DFT results

the gas-phase ion-pair formation e⁻ + CF3CF=CH2 → CF3CCH2⁺ + F⁻ + e⁻ (parent molecule: 2,3,3,3-tetrafluoropropene) was studied in CCSD(T)//ωB97X-D3(BJ) (remark: not checked against measurements), where its thermodynamic energy threshold E_thr at 0 K equals 11.21 eV.

Within ωB97M-V//ωB97X-D3(BJ), electron attachment to an isolated BH2(CF3) molecule with dissociation into neutral BH2 and the CF3⁻ anion (remark: not checked against measurements) is found to have a thermodynamic energy threshold E_thr at 0 K of 2.66 eV.

Within PBE0-D3(BJ)//ωB97X-D3(BJ), the gas-phase DEA pathway of InH2(OH2) with InH2⁻ as the ionic fragment and H2O as the neutral fragment (remark: not checked against measurements) is found to have a thermodynamic energy threshold E_thr at 0 K of -0.98 eV.

the gas-phase electron-impact dissociative ionization e + SiH2ClI → SiH2I⁺ + Cl + 2e was studied in PBE0-D3(BJ)//ωB97X-D3(BJ) (remark: not checked against measurements), where its thermodynamic energy threshold E_thr at 0 K equals 12.22 eV.